CeRbON (R3m, #160) by r²SCAN => basal-plane hole effective mass 2.6 m_e, m*h,∥c 25 m_e